Simulation summary

crystal  system  method  remark  result
TiN(111), with a full layer of O in the places of the next N, and H on one O in three  surface Ti atom (bonded to H and 3 O, and to 2 Cl and Mo of the adsorbate; 0.8 Å above the adsorbate-free surface's top heavy atom) beside intact adsorbed MoCl5, coverage 1.08 per nm²  r²SCAN ΔSCF on r²SCAN+rVV10 geometries  its lab check passed, but had no case like this; an idealized termination; may be in another magnetic state; a bond of the surface opens  initial-state component of the Ti 2p3/2 binding energy shift with respect to the substrate line 1.46 eV
hydroxylated (0001) surface of α-Al2O3 with a bridging OH density of 15.3 nm⁻²  Ti atom (bonded to 4 Br, and to 3 O of the surface) of intact adsorbed TiBr4, surface coverage 0.73 nm⁻²  r²SCAN ΔSCF on r²SCAN+rVV10 geometries  not checked against measurements; less sure for a transition metal in a compound  initial-state component of the Ti 2p3/2 binding energy shift with respect to Ti coordinated by 4 Br atoms in gaseous TiBr4 -0.91 eV